Computed values

crystal; space group; case; method; remark; result
Mo3S4Se2; -; two-dimensional crystal, -0.5% biaxial strain in its plane; GFN1-xTB (tight binding); -; lowest ω_opt(Γ) (< 0 if imaginary) 89.23 1/cm
SnZrSe4; I-4, no. 82; -; SevenNet-0 (machine-learned potential); -; lowest ω_opt(Γ) (< 0 if imaginary) 35.29 1/cm
Ni3PdGe4; Pm, no. 6; -; PET-OMat-S (machine-learned potential); -; lowest ω_opt(Γ) (< 0 if imaginary) 92.74 1/cm
YSc4N5; R-3m, no. 166; -; PBEsol; -; lowest ω_opt(Γ) (< 0 if imaginary) 116.0 1/cm
WTa; Cmmm, no. 65; +3% uniaxial strain along [100]; EAM (force field); -; lowest ω_opt(Γ) (< 0 if imaginary) 104.9 1/cm
GaSc2Y3N6; P3m1, no. 156; -; PET-OMat-S (machine-learned potential); -; lowest ω_opt(Γ) (< 0 if imaginary) 53.64 1/cm
Ti2CsP2; I4/mmm, no. 139; -; PET-OMat-S (machine-learned potential); -; lowest ω_opt(Γ) (< 0 if imaginary) 39.49 1/cm
PdIr2; I4/mmm, no. 139; +0.8% biaxial strain in the (001) plane; PBEsol; -; lowest ω_opt(Γ) (< 0 if imaginary) 128.7 1/cm
cubic SrTiO3; Pm-3m; -; PBE; -; lowest ω_opt(Γ) (< 0 if imaginary) -119.5 1/cm
ordered In0.125Ga0.875Se; P3m1, no. 156; -; PET-OMAD-S+D3(BJ) (machine-learned potential); -; lowest ω_opt(Γ) (< 0 if imaginary) 16.08 1/cm
AlScMgO4; R3m, no. 160; -; rigid-ion Morse (force field); -; lowest ω_opt(Γ) (< 0 if imaginary) 149.4 1/cm
CuRuLa2Sb4; P-4m2, no. 115; -; PET-OMat-S (machine-learned potential); -; lowest ω_opt(Γ) (< 0 if imaginary) 26.82 1/cm
antifluorite Li2Se; Fm-3m, no. 225; +0.5% biaxial strain in the (110) plane; PBE; -; "lowest ω_opt(Γ) (< 0 if imaginary) 265.0 1/cm; one-third of the trace of the high-frequency dielectric tensor 4.343; long-wavelength index of refraction (isotropic average) 2.084"
BAl2N3; Immm; -; PBEsol; -; "lowest ω_opt(Γ) (< 0 if imaginary) -705.4 1/cm; one-third of the trace of the high-frequency dielectric tensor 6.546; long-wavelength index of refraction (isotropic average) 2.558"
HfSeTe; P2/m, no. 10; -2.4% uniaxial strain along [100]; PBE+D3(BJ); -; lowest ω_opt(Γ) (< 0 if imaginary) 45.64 1/cm
Zr2PbBaO6; Amm2, no. 38; -; MACE-MPA-0 (machine-learned potential); -; lowest ω_opt(Γ) (< 0 if imaginary) -37.07 1/cm
NbTiBa2O6; P4/mmm, no. 123; at 7.5 GPa; MACE-MPA-0 (machine-learned potential); -; lowest ω_opt(Γ) (< 0 if imaginary) 99.85 1/cm
tetragonal InTe; I4/mcm, no. 140; -; LDA; -; lowest ω_opt(Γ) (< 0 if imaginary) 17.33 1/cm
Sb2RuFeO6; R3, no. 146; -; PET-OMat-S (machine-learned potential); -; lowest ω_opt(Γ) (< 0 if imaginary) 79.33 1/cm
PtZrS4; P2/m, no. 10; -; PET-MAD-S 1.6+D3(BJ) (machine-learned potential); -; lowest ω_opt(Γ) (< 0 if imaginary) -39.18 1/cm
TaWO4; P-421m, no. 113; -; PET-OMat-S (machine-learned potential); doubtful: it relaxed to a cell whose proportions differ from the given one's by over 8%; lowest ω_opt(Γ) (< 0 if imaginary) 108.1 1/cm
InS; -; sheet, on the lattice of InSe; PBE; -; lowest ω_opt(Γ) (< 0 if imaginary) 42.53 1/cm
Li2HOI; Pnma, no. 62; -; PBEsol; -; "lowest ω_opt(Γ) (< 0 if imaginary) 25.94 1/cm; one-third of the trace of the high-frequency dielectric tensor 2.879; long-wavelength index of refraction (isotropic average) 1.697"
cubic WO3; -; -2% uniaxial strain along [110]; PET-OMAD-S (machine-learned potential); -; lowest ω_opt(Γ) (< 0 if imaginary) -204.2 1/cm